Simulation summary

An O atom (bonded to 1 In and 3 Zn; 3.17 Å from the defect) at an O vacancy holding one H (charge -1; as H on metal; the missing O was bonded to 2 Ga and 1 Zn; nearest metals Ga at 2.0 Å, Ga at 2.2 Å, In at 2.6 Å, Zn at 2.6 Å and Ga at 3.3 Å) in amorphous InGaZnO4 of low density (5.24 g/cm³) was studied in DFT-r2SCAN (remark: such values missed their lab check; a learned potential made the glass; it may ionize in a larger cell; metals trap two of the electrons, and in HSE06 such forms are almost never as stable as charge +1), where its ¹⁷O quadrupolar coupling constant C_Q equals -1.51 MHz and its asymmetry parameter of the nuclear quadrupole interaction equals 0.75.